Compound  Symmetry  System  Method  Result  measured
SnSi5Ge6  P3m1  -3% biaxial strain in the (0001) plane  PBEsol  average volume per atom 21.4 Å³/atom  -
Mg4As2O9  P-3  -  HSE03  calculated E<sub>g</sub> 2.71 eV  -
rock-salt InAs  -  -  PBEsol  electronic DOS in a window of about ±0.2 eV centered on the Fermi energy 0.567 states/eV per atom; average band velocity magnitude at E<sub>F</sub> 8.378 10⁵ m/s  -
TiN  Fm-3m  on the lattice of ScN  r²SCAN  electronic DOS in a window of about ±0.2 eV centered on the Fermi energy 0.542 states/eV per atom; average band velocity magnitude at E<sub>F</sub> 5.841 10⁵ m/s; Hill-averaged shear modulus G<sub>H</sub> 109.7 GPa; E<sub>Hill</sub> 253.3 GPa; second-order elastic constant C<sub>11</sub> 219.9 GPa; second-order elastic constant C<sub>12</sub> 73.18 GPa  unstrained TiN (Fm-3m): shear modulus 173 GPa (Brillouin scattering), Young's modulus 450 GPa (298 K); unstrained TiN (cubic, Fm-3m): C11 625 GPa, C12 165 GPa
Nb<sub>2</sub>TiHf<sub>3</sub>N<sub>6</sub>  C2/m  +1.5% uniaxial strain parallel to [001]  PBEsol  electronic DOS in a window of about ±0.4 eV centered on the Fermi energy 0.361 states/eV per atom  -
SrRb<sub>4</sub>Se<sub>2</sub>F<sub>2</sub>  P4/mmm  -  PET-MAD-S 1.6+D3(BJ) (machine-learned potential)  formation energy per atom -1.81 eV per atom  -
SnAl<sub>2</sub>Sc<sub>2</sub>  P4/mbm  -  PET-OMat-S (machine-learned potential)  bulk elastic modulus 71 GPa  -
NbCrSe<sub>4</sub>  -  atomically thin sheet, -1.2% equibiaxial in-plane strain  PBEsol  magnetic moment per atom 0.38 μ_B/atom  -
SnPtS4  P-3m1  -  rev-vdW-DF2  average volume per atom 20.7 Å³/atom  -
Bi5SbSe2Te7  P3m1  +0.5% biaxial strain in the (0001) plane  GFN1-xTB (tight binding)  strain energy 0.251 meV/atom; mean in-plane normal stress in the tension-positive convention 0.280 GPa  -
Pd<sub>2</sub>Co<sub>5</sub>  C2/m  under biaxial strain of +3% in the (100) plane  PBEsol  electronic DOS in a window of about ±0.2 eV centered on the Fermi energy 1.106 states/eV per atom; electron spin polarization in an energy window around E<sub>F</sub> -73.18 %; maximum atom-resolved spin moment 1.820 μ_B; mean in-plane normal stress in the tension-positive convention 9.838 GPa  -
Cd<sub>7</sub>SSe<sub>6</sub>  Imm2  -  PBEsol  formation energy per atom -0.57 eV per atom  -